DFT results

* adsorbed CH3CH2CH2CH3 on Ru(10-11): optB88-vdW//rev-vdW-DF2 (remark: the same calculation in rev-vdW-DF2 missed its lab check) binding energy to the surface (negative if bound) -0.66 eV, E_form using CH4 gas and H2 gas as references 1.30 eV
* WOCl3 adspecies on the Si termination of tetragonal WSi2(112): optB88-vdW//rev-vdW-DF2 (remark: the same calculation in rev-vdW-DF2 missed its lab check; the surface itself rearranges; some starts fell apart, so it may be short-lived) binding energy to the surface (negative if bound) -3.04 eV, formation energy taking W(s), HCl(g), H2O(g) and H2(g) as the reference states -3.62 eV